Computed values

formula, space group, system, method, remark, result
InGaZnO₄ with an amorphous structure, -, "Zn atom (neighbours O at 2.02, 2.04, 2.06, 2.18 and 2.19 Å; nearest metal In at 3.01 Å; 2.25 Å from the defect) at interstitial H (charge +1; as a hydroxyl; nearest metals Zn at 2.2 Å, In at 2.6 Å, Ga at 2.7 Å, In at 2.8 Å and Ga at 2.9 Å)", LAK ΔSCF on r²SCAN geometries, "not checked against measurements; a learned potential made the glass; without the cell's charged background, about 0.2 eV higher per unit of positive charge", "Zn 2p chemical shift in binding energy, referenced to the average of all Zn sites in the defect-free film 0.49 eV"
4H-SiC, P6₃mc, "interstitial B atom (Bᵢ), 4H polytype, charge +3, atom: C with 1 B at 1.74 Å and 4 Si at 1.93 to 2.05 Å, 1.7 Å from the defect", DFT (r2SCAN), -, QTAIM atomic charge of C in the ground state -2.74 e; shift in the QTAIM atomic charge of C from its value in the defect-free crystal -0.01 e
"missing O atom with F added, near the boundary of amorphous HfO₂ on amorphous InGaZn₄O₇", -, at a depth of 1.0 Å in amorphous HfO₂ from interface 1, DFT (r2SCAN), one site in one model; the defect moves or rebonds away from this site; a lower structure may be missing; not checked against measurements, "energy of reaction for passivation, atoms referenced to F₂ molecules, Fermi energy at midgap of a-InGaZn₄O₇ (negative = exothermic) -2.78 eV; ΔE of the reaction defect + HF → passivated defect + 1/2 H₂ at E_F = midgap of amorphous InGaZn₄O₇ (ΔE < 0 exothermic) 0.03 eV"
yttrium-doped wurtzite Al₀.₆₇Sc₀.₃₃N (4.17% of cation sites), -, "fully relaxed Al₃₀Sc₁₆Y₂N₄₈ supercell, one special quasi-random structure", r²SCAN+rVV10, this method missed its lab check, "basal-plane high-frequency permittivity ε_∞,11, 3 ∥ c 5.09; ε_∞ parallel to c 5.31"
N on O's site in amorphous In-Ga-Zn oxide (In:Ga:Zn = 3:1:1), -, "at an O site originally bonded to Ga at 2.00 Å, In at 2.19 Å, In at 2.32 Å, In at 2.34 Å, Fermi level at the conduction band minimum, against ½N2 and ½O2", DFT (r2SCAN), "a learned potential made the glass; not checked against measurements, and a related check on crystals missed; a single hole may be bound too weakly; one site in one model", ΔE_f (charge 0) 4.94 eV
a-SiO₂ with a surface OH coverage of 4.1 per nm², -, "reaction O-H* + Ti(NMe2)4 → O-Ti(NMe2)3* + HNMe2 (Ti(NMe2)4 = tetrakis(dimethylamido)titanium) at a full inhibitor layer of acetic acid (bound by AcOH + OH* → C2H3O2* + H2O; 3.4 per nm²), surface cell area 1.45 nm²", ωB97M-V//r²SCAN+rVV10, "not checked against measurements; from a constrained structure, not a true saddle; one patch of a glass that a learned potential made; the slab has a lower form", "ΔE_TS (vs. separated reactants) 0.17 eV; activation energy from the adsorbed state 0.99 eV; shift of the transition-state energy by the inhibitor, inhibited less uninhibited surface, each at its best site 1.51 eV"
reaction of the F⁻ anion with Si(OH)₃–NHCH₃ (model compound for SiCN) that cleaves the Si–N linkage in water, -, "with 3 extra explicit water molecules and 1 M etchant, via an associative route", r²SCAN-D4/SMD//B3LYP-D4, this method missed its lab check, "G(INT3, adduct) − G(separated reactants) at 25 °C -7.7 kJ/mol; Gibbs free energy of the fourth transition state (Si-N bond cleavage) relative to the separated reactants at 25 °C 5.0 kJ/mol; ΔG_PC relative to isolated reactants (T = 25 °C) -20.6 kJ/mol"
free-standing brookite TiO₂(100) slab with 6 cation layers, -, "indexed with a = 9.2 Å, b = 5.4 Å, c = 5.1 Å, 1 × (O → 2 F) per 28 Å² surface cell on each side", r²SCAN+rVV10, not checked against measurements, mean cation–fluorine bond length for 1-fold coordinated surface fluorine 1.77 Å; mean net atomic charge from Bader analysis for surface fluorine bound to 1 cation -0.61 e; mean bond length of surface fluorine with 2 cation neighbours 1.98 Å; mean Bader charge of 2-coordinate fluorine at the surface -0.70 e; mean bond length of surface oxygen with 2 cation neighbours 1.82 Å; mean Bader charge of 2-coordinate oxygen at the surface -1.02 e